First-principles data

We ran r²SCAN+rVV10 on layered hexagonal GaN alloyed with Ca and Zr (8.33% and 8.33% of the cation sublattice, respectively), flat layers imposed (epitaxial constraint: wurtzite-phase (0001), biaxial strain 0%, single quasirandom configuration, Ga<sub>40</sub>Ca<sub>4</sub>Zr<sub>4</sub>N<sub>48</sub>) and found that its effective coordination number of N is 3.0 and its mean bond length of N is 1.887 Å.
We ran r²SCAN+rVV10 on zb-GaN:Sr,Zr with Sr on 4.17% and Zr on 4.17% of cation sites (fully relaxed, single Ga<sub>44</sub>Sr<sub>2</sub>Zr<sub>2</sub>N<sub>48</sub> SQS) and found that its effective coordination number of N is 3.9 and its mean bond length of N is 1.957 Å.
We ran r²SCAN+rVV10 on zb-GaN:Sr,Hf with Sr on 16.7% and Hf on 16.7% of cation sites (fully relaxed, single Ga<sub>32</sub>Sr<sub>8</sub>Hf<sub>8</sub>N<sub>48</sub> SQS) and found that its effective coordination number of N is 3.4 and its mean bond length of N is 1.991 Å.
We ran r²SCAN+rVV10 on rock salt GaN with Be on 16.7% of the cation sites and Hf on 16.7% of the cation sites (stress-free, one quasi-random Ga32Be8Hf8N48 cell) and found that its effective coordination number of N is 4.4 and its mean bond length of N is 2.014 Å.
When rock salt AlN with Sr on 4.17% of the cation sites and Si on 4.17% of the cation sites (stress-free, one quasi-random Al44Sr2Si2N48 cell) is calculated with r²SCAN+rVV10, the effective coordination number of N is 5.7 and the mean bond length of N is 2.026 Å.
We ran r²SCAN+rVV10 on zb-GaN:Be,Hf with Be on 4.17% and Hf on 4.17% of cation sites (fully relaxed, single Ga<sub>44</sub>Be<sub>2</sub>Hf<sub>2</sub>N<sub>48</sub> SQS) and found that its effective coordination number of N is 4.0 and its mean bond length of N is 1.943 Å.
When zinc blende GaN with Be on 12.5% of the cation sites and Ge on 12.5% of the cation sites (stress-free, one quasi-random Ga36Be6Ge6N48 cell) is calculated with r²SCAN+rVV10, the effective coordination number of N is 3.9 and the mean bond length of N is 1.909 Å.
We ran r²SCAN+rVV10 on layered hexagonal (held flat) AlN with Mg on 16.7% of the cation sites and Ti on 16.7% of the cation sites (clamped to the wurtzite phase's (0001) plane at +2% biaxial strain, one quasi-random Al32Mg8Ti8N48 cell) and found that its effective coordination number of N is 4.1 and its mean bond length of N is 1.917 Å.